Simulation summary

AlAs (aluminum arsenide) (F$\bar{4}$3m), under uniaxial compression along [111], all other stress components relaxed by r2SCAN meta-GGA (remark: past the first instability in r2SCAN) -> shortest Al-As distance (among the unstrained crystal's neighbours, at the highest stress) 2.35 Å, longest Al-As distance (among the unstrained crystal's neighbours, at the highest stress) 2.47 Å